* Co on amorphous ZrO2: r2SCAN (remark: a learned potential made the glass) vacuum WF of the gate electrode with the dielectric removed 4.379 eV, work per unit area to separate the interface without relaxation 1.955 J/m2
* Ag3Zn deposited on HfSiO4: r2SCAN (remark: a learned potential made the glass) vacuum WF of the gate electrode with the dielectric removed 4.026 eV, work per unit area to separate the interface without relaxation 0.397 J/m2
* largely disordered PtTi deposited on HfSiO4, with 2 O/nm² at the interface: r2SCAN (remark: a learned potential made the glass) vacuum WF of the gate electrode with the dielectric removed 3.881 eV, work per unit area to separate the interface without relaxation 2.506 J/m2
* largely disordered AlIr deposited on HfO2, with 7 O/nm² at the interface: r2SCAN (remark: a learned potential made the glass) vacuum WF of the gate electrode with the dielectric removed 5.546 eV
* largely disordered LaTa deposited on ZrO2, with 4.5 O/nm² at the interface: r2SCAN (remark: a learned potential made the glass) vacuum WF of the gate electrode with the dielectric removed 2.817 eV
* In3Ti deposited on Al2O3: r2SCAN (remark: a learned potential made the glass) vacuum WF of the gate electrode with the dielectric removed 4.062 eV, work per unit area to separate the interface without relaxation 0.603 J/m2
* Ru3Zn on amorphous ZrO2: r2SCAN (remark: a learned potential made the glass) vacuum WF of the gate electrode with the dielectric removed 4.350 eV, work per unit area to separate the interface without relaxation 1.518 J/m2
* CaW deposited on Al2O3: r2SCAN (remark: a learned potential made the glass) vacuum WF of the gate electrode with the dielectric removed 2.807 eV, work per unit area to separate the interface without relaxation 2.626 J/m2
* crystalline Nb3TiN4 deposited on HfO2, with 4.5 O/nm² at the interface: r2SCAN (remark: a learned potential made the glass) vacuum WF of the gate electrode with the dielectric removed 6.369 eV
* Sc3Si deposited on ZrO2: r2SCAN (remark: a learned potential made the glass) vacuum WF of the gate electrode with the dielectric removed 3.232 eV, work per unit area to separate the interface without relaxation 4.423 J/m2
* crystalline WC deposited on HfSiO4, with 7 O/nm² at the interface: r2SCAN (remark: a learned potential made the glass) vacuum WF of the gate electrode with the dielectric removed 5.394 eV
* crystalline W3VC4 deposited on HfO2, with 2 O/nm² at the interface: r2SCAN (remark: a learned potential made the glass) vacuum WF of the gate electrode with the dielectric removed 5.223 eV, work per unit area to separate the interface without relaxation 2.586 J/m2
* crystalline IrMo deposited on HfO2, with 4.5 O/nm² at the interface: r2SCAN (remark: a learned potential made the glass) vacuum WF of the gate electrode with the dielectric removed 5.537 eV, work per unit area to separate the interface without relaxation 2.375 J/m2
* crystalline HfZrC2 deposited on ZrO2, with 2 O/nm² at the interface: r2SCAN (remark: a learned potential made the glass) vacuum WF of the gate electrode with the dielectric removed 4.632 eV, work per unit area to separate the interface without relaxation 4.029 J/m2
* crystalline Ir3Zr deposited on ZrO2, with 2 O/nm² at the interface: r2SCAN (remark: a learned potential made the glass) vacuum WF of the gate electrode with the dielectric removed 4.449 eV, work per unit area to separate the interface without relaxation 4.050 J/m2
* crystalline Mo3Hf deposited on HfO2: r2SCAN (remark: a learned potential made the glass) vacuum WF of the gate electrode with the dielectric removed 4.393 eV, work per unit area to separate the interface without relaxation 2.837 J/m2
* largely disordered CaZr deposited on Al2O3: r2SCAN (remark: a learned potential made the glass) vacuum WF of the gate electrode with the dielectric removed 2.837 eV, work per unit area to separate the interface without relaxation 3.818 J/m2
* crystalline Ta3Ni on amorphous HfO2 with 7 O/nm² between them: r2SCAN (remark: a learned potential made the glass) vacuum WF of the gate electrode with the dielectric removed 4.600 eV, work per unit area to separate the interface without relaxation 3.112 J/m2
* crystalline Ti3Pt deposited on HfSiO4: r2SCAN (remark: a learned potential made the glass) vacuum WF of the gate electrode with the dielectric removed 3.725 eV, work per unit area to separate the interface without relaxation 3.511 J/m2
* W deposited on ZrO2: r2SCAN (remark: a learned potential made the glass) vacuum WF of the gate electrode with the dielectric removed 4.289 eV, work per unit area to separate the interface without relaxation 3.154 J/m2
* crystalline NbZrN2 deposited on HfO2, with 7 O/nm² at the interface: r2SCAN (remark: a learned potential made the glass) vacuum WF of the gate electrode with the dielectric removed 5.088 eV
* crystalline Tc deposited on ZrO2, with 2 O/nm² at the interface: r2SCAN (remark: a learned potential made the glass) vacuum WF of the gate electrode with the dielectric removed 5.132 eV, work per unit area to separate the interface without relaxation 2.608 J/m2
* Sc3Pt deposited on ZrO2: r2SCAN (remark: a learned potential made the glass) vacuum WF of the gate electrode with the dielectric removed 3.179 eV, work per unit area to separate the interface without relaxation 4.358 J/m2
* crystalline Mo3Zn deposited on Al2O3: r2SCAN (remark: a learned potential made the glass) vacuum WF of the gate electrode with the dielectric removed 4.530 eV, work per unit area to separate the interface without relaxation 1.898 J/m2
* crystalline Nb on amorphous HfSiO4 with 7 O/nm² between them: r2SCAN (remark: a learned potential made the glass) vacuum WF of the gate electrode with the dielectric removed 4.609 eV, work per unit area to separate the interface without relaxation 1.247 J/m2
* crystalline HfTiN2 on amorphous ZrO2 with 7 O/nm² between them: r2SCAN (remark: a learned potential made the glass) vacuum WF of the gate electrode with the dielectric removed 5.349 eV
* Ba3Ni deposited on ZrO2: r2SCAN (remark: a learned potential made the glass) vacuum WF of the gate electrode with the dielectric removed 2.342 eV
* Y3Nb deposited on HfO2: r2SCAN (remark: a learned potential made the glass) vacuum WF of the gate electrode with the dielectric removed 2.986 eV
* crystalline HfTaN2 on amorphous ZrO2: r2SCAN (remark: a learned potential made the glass) vacuum WF of the gate electrode with the dielectric removed 4.386 eV, work per unit area to separate the interface without relaxation 1.420 J/m2
* largely disordered HfSr on amorphous ZrO2: r2SCAN (remark: a learned potential made the glass) vacuum WF of the gate electrode with the dielectric removed 2.771 eV, work per unit area to separate the interface without relaxation 4.012 J/m2
* Zr3Ti on amorphous Al2O3: r2SCAN (remark: a learned potential made the glass) vacuum WF of the gate electrode with the dielectric removed 3.413 eV, work per unit area to separate the interface without relaxation 3.985 J/m2
* crystalline Ni3W deposited on ZrO2, with 7 O/nm² at the interface: r2SCAN (remark: a learned potential made the glass) vacuum WF of the gate electrode with the dielectric removed 6.012 eV, work per unit area to separate the interface without relaxation 2.877 J/m2